{"compound": "rhombohedral Ta3C", "space_group": "#166", "system": "Ga at infinite dilution", "method": "r2SCAN meta-GGA", "heat of solution of gallium on the carbon sublattice [eV]": 3.48, "solution energy of Ga on the C site at saturation [eV]": 4.40, "volume change per Ga atom substituting for C [Å3]": 12.3}